| formula | case | functional | remark | net reaction energy per atom removed [eV] |
|---|---|---|---|---|
| fluorinated monoclinic HfO2(-111), with 18.3 F per nm² | reaction Hf* + 4 F* + 3 HCl(g) → Hf vacancy + HfFCl3(g) + 3 HF(g) at a top Hf atom (originally bonded to 6 F; already out on the surface, 6.3 Å from its lattice site), in a rebuilt form of the surface, 1.31 nm² cell | rev-vdW-DF2//r2SCAN+rVV10 | r2SCAN+rVV10 missed its lab check on which materials etch; the surface has many rebuilt forms, and lower ones may exist; the surface is metastable, as it has a lower form | 2.64 |
| α-AlF3(01-12) at its fivefold site | reaction Al* + 3 F* + 3 Htfac(g) → Al vacancy + Al(tfac)3(g) + 3 HF(g) (tfac = trifluoroacetylacetonate) at a top Al atom (originally bonded to 5 F), 1.92 nm² cell | rev-vdW-DF2//r2SCAN+rVV10 | r2SCAN+rVV10 missed its lab check on which materials etch | 3.73 |
| GaF3(01-12) slab at its fivefold-coordinated site | reaction Ga* + 3 F* + 2 CO(g) → Ga vacancy + GaF3(CO)2(g) at a top Ga atom (originally bonded to 5 F), lateral cell area of 2.01 nm² | RPBE//r2SCAN+rVV10 | not checked against measurements | 1.80 |
| LaCl3(10-10) | reaction La* + 3 Cl* + 2 HI(g) → La vacancy + LaClI2(g) + 2 HCl(g) at a top La atom (originally bonded to 8 Cl), 1.96 nm² cell | rev-vdW-DF2//r2SCAN+rVV10 | r2SCAN+rVV10 missed its lab check on which materials etch | 4.63 |